DD-PBE0 on HSE06 geometries gives an Y atom occupying a Hf lattice site next to a F atom occupying an O lattice site in monoclinic HfO2 (space group P21/c, #14) (charge +1, spin 1/2, on the O site with 3 Hf at a mean 2.08 Å, about C1 symmetry, nucleus: O with 2 Hf at 2.13 to 2.15 Å and 1 Y at 2.40 Å, with the most spin) a ¹⁷O A_iso of -43.9 MHz, a ¹⁷O dipolar hyperfine coupling T (A∥ = a_iso + 2T) of -109 MHz, a ¹⁷O quadrupole coupling constant of -13.0 MHz and a net spin within the atom's Voronoi cell of 0.727 electrons.